DFT results

Formula & Symmetry & Case & Functional & Remark & Ideal tensile strength (first peak of the true stress) [GPa] & Engineering tensile strain at the peak stress [%] & Change in the ideal tensile strength from the pure host's [%] \\
\hline
W & Im-3m & ordered alloy with Ag on 1 of 16 W sites, neutral W15Ag cell of symmetry Pm-3m, in tension along [100], other stresses relaxed & RPBE & not checked against measurements; earlier instabilities weren't tested & 20.0 & 15 & -27.1 \\
copper & Fm-3m & ordered alloy with Os substituting for 1 of 16 Cu atoms, Cu₁₅Os (neutral, Im-3m), loaded in tension along [110] with the transverse and shear stresses relaxed & DFT-r2SCAN & not checked against measurements; run without spin, though a magnetic state lies lower at the highest stress; earlier instabilities weren't tested & 5.11 & 6.7 & -5.9 \\